{"compound": "tetragonal Mg5 Pt1 Rh4", "space_group": "P4/mmm, no. 123", "system": "platinum-site palladium, substituted fraction x = 1/4", "method": "HSE06 hybrid DFT", "average DOS within approximately ±0.4 eV of the Fermi level [states/eV per atom]": 0.322}
{"compound": "cubic Pt", "space_group": "Fm-3m, no. 225", "system": "substitutional magnesium dopant, substituted fraction x = 1/27", "method": "r2SCAN meta-GGA", "average DOS within approximately ±0.4 eV of the Fermi level [states/eV per atom]": 1.287}
{"compound": "rhombohedral Al2 C2 N1 Ti5", "space_group": "R-3m, no. 166", "method": "r²SCAN+D3(BJ)-ATM", "average DOS within approximately ±0.4 eV of the Fermi level [states/eV per atom]": 0.372}
{"compound": "trigonal N4 Nb7 Ta1", "space_group": "P3m1, no. 156", "system": "nitrogen-site boron (site 2 of 4), substituted fraction x = 1/16", "method": "r2SCAN meta-GGA", "average DOS within approximately ±0.4 eV of the Fermi level [states/eV per atom]": 0.420}
{"compound": "Sc3Si5", "space_group": "P31m", "method": "DFT (PBEsol)", "average DOS within approximately ±0.4 eV of the Fermi level [states/eV per atom]": 0.349}
{"compound": "monoclinic Nb2 Ni1 S4 Te2", "space_group": "C2/m, no. 12", "method": "DFT (PBEsol)", "average DOS within approximately ±0.4 eV of the Fermi level [states/eV per atom]": 0.259}
{"compound": "Fe6NiGaN2", "space_group": "Fm-3m", "system": "neutral Ni-on-Ga antisite, 40-atom cell", "method": "SOGGA", "average DOS within approximately ±0.4 eV of the Fermi level [states/eV per atom]": 1.099}
{"compound": "tetragonal Ni4 Pd1 Pt3 Sn8", "space_group": "I4mm, no. 107", "method": "DFT (PBEsol)", "average DOS within approximately ±0.4 eV of the Fermi level [states/eV per atom]": 0.378}
{"compound": "1T-TaS2", "system": "tantalum-site lead, 5.56% Pb-doped", "method": "HSE06+D3(BJ)", "remark": "doubtful: the cells may differ in a second way, such as a distortion that only some of them made, so their differences needn't come from the stated change", "average DOS within approximately ±0.4 eV of the Fermi level [states/eV per atom]": 0.284}
{"compound": "hexagonal Au1 C2 Nb4 Si1", "space_group": "P-6m2, no. 187", "system": "neutral silicon vacancy, 32-atom supercell", "method": "AM05", "average DOS within approximately ±0.4 eV of the Fermi level [states/eV per atom]": 0.493}
{"compound": "cubic Mg1 Pt2 Y1", "space_group": "Fm-3m, no. 225", "system": "neutral yttrium vacancy, 32-atom supercell", "method": "r²SCAN+D3(BJ)+SOC", "average DOS within approximately ±0.4 eV of the Fermi level [states/eV per atom]": 0.404}
{"compound": "monoclinic Ge3 Sb2 Se1 Te5", "space_group": "Cm, no. 8", "system": "neutral germanium vacancy (site 1 of 3), 33-atom supercell", "method": "vdW-DF-cx", "average DOS within approximately ±0.4 eV of the Fermi level [states/eV per atom]": 0.290}
{"compound": "WP2", "space_group": "Cmc21", "system": "Se substituting for W, 1 in 12", "method": "mBEEF", "average DOS within approximately ±0.4 eV of the Fermi level [states/eV per atom]": 0.177}
{"compound": "orthorhombic Hf4 Ti1 Zr3", "space_group": "Pmn21, no. 31", "system": "zirconium-site niobium (site 1 of 2), substituted fraction x = 1/12", "method": "r²SCAN-L", "average DOS within approximately ±0.4 eV of the Fermi level [states/eV per atom]": 1.077}
{"compound": "tetragonal Au1 La1 Y1 Zn1", "space_group": "P4mm, no. 99", "system": "neutral gold self-interstitial, 32-atom supercell", "method": "DFT (PBEsol)", "average DOS within approximately ±0.4 eV of the Fermi level [states/eV per atom]": 0.813}
{"compound": "Sn4S3SeTe4", "space_group": "P3m1", "system": "Al substituting for Sn (site 1 of 4), 1 in 12", "method": "HSE12s", "average DOS within approximately ±0.4 eV of the Fermi level [states/eV per atom]": 0.218}